intermetallic Mg6RhZn (space group I4/mmm) | r²SCAN | absorption of a small sphere in water (400 to 700 nm): 12 μm²/μm³ | absorption of a small sphere in water (700 to 1350 nm): 3.7 μm²/μm³
aurostibite (AuSb2) | r²SCAN | absorption of a small sphere in water (400 to 700 nm): 9.7 μm²/μm³ | absorption of a small sphere in water (700 to 1350 nm): 3.9 μm²/μm³
intermetallic BaPd2Sn5 (space group Immm) | r²SCAN | absorption of a small sphere in water (400 to 700 nm): 18 μm²/μm³ | absorption of a small sphere in water (700 to 1350 nm): 3.7 μm²/μm³
intermetallic PtZn2 (space group Immm) | r²SCAN | absorption of a small sphere in water (400 to 700 nm): 22 μm²/μm³ | absorption of a small sphere in water (700 to 1350 nm): 5.4 μm²/μm³
Sr4BiTe3 (space group Pm-3m) | r2SCAN+rVV10 | absorption of a small sphere in water (400 to 700 nm): 2.9 μm²/μm³ | absorption of a small sphere in water (700 to 1350 nm): 7.1 μm²/μm³
intermetallic Ca2AgAu4Zn3 (space group P-4m2) | r²SCAN | absorption of a small sphere in water (400 to 700 nm): 28 μm²/μm³ | absorption of a small sphere in water (700 to 1350 nm): 2.9 μm²/μm³
intermetallic La5CoBi2 (space group Pbam) | r2SCAN+rVV10 | absorption of a small sphere in water (400 to 700 nm): 15 μm²/μm³ | absorption of a small sphere in water (700 to 1350 nm): 7.5 μm²/μm³
TaRuOsAl (space group F-43m) | r²SCAN | absorption of a small sphere in water (400 to 700 nm): 4.1 μm²/μm³ | absorption of a small sphere in water (700 to 1350 nm): 0.74 μm²/μm³
Y8P3Te3S (space group R-3m) | r2SCAN+rVV10 | absorption of a small sphere in water (400 to 700 nm): 18 μm²/μm³ | absorption of a small sphere in water (700 to 1350 nm): 14 μm²/μm³
Sc3ZnN (scandium zinc nitride) (space group Imma) | r²SCAN | absorption of a small sphere in water (400 to 700 nm): 15 μm²/μm³ | absorption of a small sphere in water (700 to 1350 nm): 5.0 μm²/μm³
YAu2Sb (yttrium gold antimonide) (space group R3m) | r²SCAN | absorption of a small sphere in water (400 to 700 nm): 14 μm²/μm³ | absorption of a small sphere in water (700 to 1350 nm): 4.1 μm²/μm³
Ag5PTe2S4 (space group Amm2) | r²SCAN | absorption of a small sphere in water (400 to 700 nm): 10 μm²/μm³ | absorption of a small sphere in water (700 to 1350 nm): 3.6 μm²/μm³